First-principles data

With r2SCAN+rVV10, we obtain for I41/amd Sn(110) on P63/mmc PtSb(10-10) a work of separation (WoS) of 1.19 J m⁻², a shortest nearest-neighbour distance across the interface of 2.75 Å and a contact potential across the interface of -0.0764 eV.